Simulation summary

* wurtzite GaAs in #186: r²SCAN (remark: doubtful: it includes the strain energy of another functional's geometry) energy relative to the NiAs-type phase -428.4 meV atom⁻¹
* MoN in #139: PET-OMAD-S (machine-learned potential) (remark: doubtful: it includes the strain energy of another functional's geometry) energy relative to the NiAs-type phase 273.9 meV atom⁻¹
* CrSe in #186: r²SCAN (remark: doubtful: it includes the strain energy of another functional's geometry) energy relative to the NiAs-type phase 160.2 meV atom⁻¹
* TiTe in Fm-3m: SevenNet-0 (machine-learned potential) (remark: not the ground state) energy relative to the NiAs-type phase 153.0 meV atom⁻¹
* TcN in #221: AM05 (remark: doubtful: it includes the strain energy of another functional's geometry) energy relative to the NiAs-type phase -97.91 meV atom⁻¹
* delta-WN in P-6m2: r2SCAN+rVV10 (remark: doubtful: it includes the strain energy of another functional's geometry) energy relative to the NiAs-type phase 85.40 meV atom⁻¹